* AsTaCl8 in P2: HSE06@PBE calculated smallest direct gap 3.433 eV